amorphous InGaZnO4 (cooled at 3 K/ps), O atom (bonded to 2 In and 2 Zn at 1.97 to 2.22 Å), defect-free, quenched sample 1 / LAK on r2SCAN geometries (remark: such values missed their lab check; a learned potential made the glass) / electric quadrupole coupling constant C_Q of the O-17 nucleus 3.66 MHz